Hf-doped wurtzite GaN with Hf on 18.8% of cation sites and charge-compensating vacancies on 6.25% of cation sites, σ = 0, single SQS configuration, Ga₃₆Hf₉N₄₈
functional: PBEsol
remark: not checked against measurements
low-frequency dielectric constant for E ⊥ c, clamped cell: 11.12
ε33^S (static): 16.31

H-elimination step cyclo[CCHCHCHCH]* → cyclo[CCCHCHCH]* + H* on an Ru(101̄1) slab
functional: RPBE//rev-vdW-DF2
activation energy from the adsorbed reactant: 0.61 eV